DFT results

Zr2GaGe3 (Amm2) by DFT (r2SCAN) => interband ε2 (0.5 eV) 43, interband ε2 (0.75 eV) 31, interband ε2 (1 eV) 23, interband ε2 (1.25 eV) 23, interband ε2 (1.5 eV) 27, interband ε2 (2 eV) 25